Simulation summary

Q: What does r²SCAN with semicore states give for the 24 Zn atoms in amorphous InGaZnO4 (defect-free, quenched sample 4) (remark: such values missed their lab check; a learned potential made the glass)?
A: The mean absolute C_Q(⁶⁷Zn) (all sites) is 24.3 MHz and the magnitude of the ⁶⁷Zn quadrupole coupling constant C_Q averaged over the 21 atoms with 4 O nearest neighbors is 23.1 MHz.